First-principles data

α-cristobalite SiO2(101) with single silanols (one OH per surface Si) at 4.9 per nm², reaction O-AlMe2* + O3 → O-AlMe(OOOMe)* (oxidant's insertion; following O-H* + AlMe3 → O-AlMe2* + CH4; the grafted Al is bonded to one O and one OH of the surface), 1.63 nm² supercell by r2SCAN+rVV10 (remark: not checked against measurements; a barrierless path may exist; a lower path may exist; one determinant describes ozone poorly; the surface has already gained unpaired spins) -> activation energy with respect to the adsorbed reactant 0.05 eV, energetic span δE, max(Ej − Ei) with state j after state i 0.05 eV
Ge(001)-(2×1) with no spectator adsorbates around the reaction site, reaction PHC(CH3)3* → PC(CH3)3* + H* (decomposition of an adsorbed fragment; the group's H moves to a surface Ge atom that is bonded to its site, and its P atom bonds to a surface Ge atom that is bonded to its site) at neighbouring atoms of two dimers in one row (Ge-PHC(CH3)3 and Ge-H), 2.56 nm² supercell by RPBE//r2SCAN+rVV10 (remark: r2SCAN+rVV10 missed its lab check on barriers) -> activation barrier 0.96 eV, reverse activation barrier Ea(rev) 0.60 eV
H/Si(111), reaction GeH3SiH3(g) + H* → GeH3* + SiH4(g) (exchange with a surface group; the molecule's Ge atom gives one of its own H atoms to the leaving group, and takes the surface's) at a surface Si atom, cell area 1.15 nm² by HSE06-D3(BJ)//r2SCAN+rVV10 with a ωB97M-V cluster correction (remark: not checked against measurements) -> ΔE‡ relative to the adsorbed reactants 1.55 eV, transition state energy ETS referenced to the non-interacting reactants 1.24 eV, back-reaction barrier from the surface-bound products 1.86 eV, largest energy rise from any state to any later state along the reaction coordinate, including product desorption 1.55 eV
(0001)-oriented beta-Si3N4 with surface concentrations of 6.0 NH2/nm2 and 6.0 NH/nm2, reaction Ga-N-H* + SiH2I2 → Ga-N-SiH2I* + HI (next cycle's ligand exchange; following N-H* + GaMe3 → N-GaMe2* + CH4 and then N-GaMe2* + NH3 → N-GaMe(NH2)* + CH4 and then N-GaMe(NH2)* + NH3 → N-Ga(NH2)2* + CH4; the grafted Ga is bonded to one N and one NH2 of the surface), cell area 1.50 nm² by rev-vdW-DF2//r2SCAN+rVV10 (remark: r2SCAN+rVV10 missed its lab check on barriers; a higher saddle may lie on the way) -> ΔE‡ relative to the adsorbed reactants 1.37 eV, transition state energy ETS referenced to the non-interacting reactants -0.19 eV, reverse activation energy from an intermediate 1.36 eV, largest energy rise from any state to any later state along the reaction coordinate, including product desorption 1.42 eV